α-alumina, C_Al-Ge_Al, charge -1, spin 1/2, about C3 symmetry, nucleus: O with 4 Al at 1.84 to 1.98 Å, 4.13 Å from the atom with the most spin, mean of 3 alike
functional: r2SCAN on HSE06 geometries
remark: this charge is never the stable one; in a test radical the isotropic part was over 25% off the all-electron value
isotropic ¹⁷O HFCC: -4.61 MHz
¹⁷O dipolar hyperfine coupling T (A∥ = a_iso + 2T): -0.72 MHz

zircon-type hafnium silicate, Ti_Hf-V_O, charge +1, spin 1/2, about Cs symmetry, nucleus: O with 1 Si at 1.62 Å, 1 Ti at 2.02 Å and 1 Hf at 2.20 Å, 2.02 Å from the atom with the most spin
functional: DD-PBE0 on HSE06 geometries
isotropic ¹⁷O HFCC: 5.93 MHz
¹⁷O dipolar hyperfine coupling T (A∥ = a_iso + 2T): -1.55 MHz
spin density integrated over the atom's Voronoi cell: 0.015 electrons

hexagonal La2O3 in P-3m1, Al on La's site next to interstitial O, charge +1, spin 1/2, about C1 symmetry, nucleus: O with 1 O at 1.34 Å and 5 La at 2.69 to 3.00 Å, 1.34 Å from the atom with the most spin
functional: PBEsol on HSE06 geometries
isotropic ¹⁷O HFCC: -11.5 MHz
¹⁷O dipolar hyperfine coupling T (A∥ = a_iso + 2T): -45.8 MHz
quadrupolar coupling constant χ of oxygen-17: -14.3 MHz
spin density integrated over the atom's Voronoi cell: 0.271 electrons

tetragonal strontium titanate in I4/mcm, Al_Ti-H_i, charge +1, spin 1/2, about C1 symmetry, nucleus: O with 1 Al at 1.89 Å, 1 Ti at 2.17 Å and 2 Sr at 2.67 to 2.81 Å, with the most spin
functional: PBEsol on HSE06 geometries
remark: some of the distortion may be the host's own
isotropic ¹⁷O HFCC: -24.7 MHz
¹⁷O dipolar hyperfine coupling T (A∥ = a_iso + 2T): -59.6 MHz
quadrupolar coupling constant χ of oxygen-17: -6.18 MHz
spin density integrated over the atom's Voronoi cell: 0.396 electrons

monoclinic ZrO2 in P21/c, C on O's site next to Hf on Zr's site, charge +3, spin 1/2, on the O site with 3 Zr at a mean 2.09 Å, about C1 symmetry, nucleus: O with 1 C at 1.39 Å and 3 Zr at 2.21 to 2.63 Å, 1.39 Å from the atom with the most spin
functional: DD-PBE0 on HSE06 geometries
isotropic ¹⁷O HFCC: -9.28 MHz
¹⁷O dipolar hyperfine coupling T (A∥ = a_iso + 2T): -14.8 MHz
quadrupolar coupling constant χ of oxygen-17: -7.75 MHz
spin density integrated over the atom's Voronoi cell: 0.094 electrons

MgO in Fm-3m, Cr on Mg's site, charge 0, spin 2, about D4h symmetry, nucleus: O with 1 Cr at 2.07 Å and 5 Mg at 2.12 to 2.13 Å, 2.07 Å from the atom with the most spin, mean of 2 alike
functional: DD-PBE0 on HSE06 geometries
isotropic ¹⁷O HFCC: 1.30 MHz
¹⁷O dipolar hyperfine coupling T (A∥ = a_iso + 2T): 0.70 MHz
quadrupolar coupling constant χ of oxygen-17: -1.10 MHz
spin density integrated over the atom's Voronoi cell: 0.033 electrons

ZnO (zinc oxide), Ag_Zn-V_Zn, charge -2, spin 1/2, about Cs symmetry, nucleus: O with 2 Zn at 1.89 Å and 1 Ag at 1.97 Å, 1.97 Å from the atom with the most spin
functional: DD-PBE0 on HSE06 geometries
isotropic ¹⁷O HFCC: -27.1 MHz
¹⁷O dipolar hyperfine coupling T (A∥ = a_iso + 2T): -43.3 MHz
spin density integrated over the atom's Voronoi cell: 0.267 electrons

argutite (germanium dioxide), Fe_Ge center, charge 0, spin 1, about D2h symmetry, nucleus: O with 1 Fe at 1.87 Å and 2 Ge at 1.87 to 1.91 Å, 1.87 Å from the atom with the most spin, mean of 4 alike
functional: HSE
isotropic ¹⁷O HFCC: -1.04 MHz
¹⁷O dipolar hyperfine coupling T (A∥ = a_iso + 2T): -5.92 MHz
quadrupolar coupling constant χ of oxygen-17: 7.59 MHz
η: 0.15
spin density integrated over the atom's Voronoi cell: 0.012 electrons
spin-up minus spin-down p occupation in the atom's PAW sphere: 0.008 electrons

monoclinic HfO2 in P21/c, N on O's site next to Y on Hf's site, charge +3, spin 1/2, on the O site with 3 Hf at a mean 2.08 Å, about C1 symmetry, nucleus: O with 1 N at 1.34 Å, 2 Hf at 2.20 to 2.49 Å and 1 Y at 2.30 Å, 1.34 Å from the atom with the most spin
functional: PBEsol on HSE06 geometries
isotropic ¹⁷O HFCC: -7.83 MHz
¹⁷O dipolar hyperfine coupling T (A∥ = a_iso + 2T): -29.8 MHz
quadrupolar coupling constant χ of oxygen-17: -10.9 MHz
spin density integrated over the atom's Voronoi cell: 0.171 electrons

anatase TiO2 in I41/amd, Y on Ti's site next to interstitial H, charge +1, spin 1/2, about Cs symmetry, nucleus: O with 3 Ti at 1.92 to 2.00 Å, 2.67 Å from the atom with the most spin, mean of 2 alike
functional: PBEsol on HSE06 geometries
remark: a lower, rearranged state exists
isotropic ¹⁷O HFCC: -7.83 MHz
¹⁷O dipolar hyperfine coupling T (A∥ = a_iso + 2T): -10.0 MHz
spin density integrated over the atom's Voronoi cell: 0.063 electrons

HfZrO4 (HZO) in Pc, Ga_Hf-H_i, polar orthorhombic phase, Hf and Zr in alternate (001) planes, charge +1, spin 1/2, about C1 symmetry, nucleus: O with 1 Hf at 2.02 Å, 1 Zr at 2.14 Å and 1 O at 2.27 Å, with the most spin
functional: r2SCAN on HSE06 geometries
remark: a lower, rearranged state exists; in a test radical the isotropic part was over 25% off the all-electron value
isotropic ¹⁷O HFCC: -73.1 MHz
¹⁷O dipolar hyperfine coupling T (A∥ = a_iso + 2T): -85.4 MHz

ZrSiO4 in I41/amd, F on O's site next to F on O's site, charge +1, spin 1/2, about C2 symmetry, nucleus: O with 1 Si at 1.61 Å and 2 Zr at 2.14 to 2.20 Å, 2.14 Å from the atom with the most spin, mean of 2 alike
functional: r2SCAN on HSE06 geometries
remark: this charge is never the stable one; in a test radical the isotropic part was over 25% off the all-electron value
isotropic ¹⁷O HFCC: 1.70 MHz
¹⁷O dipolar hyperfine coupling T (A∥ = a_iso + 2T): -2.55 MHz